With r2SCAN+rVV10, we obtain for AlAuOSe [P4/nmm] a mean atomic volume of 15.6 Å3/atom.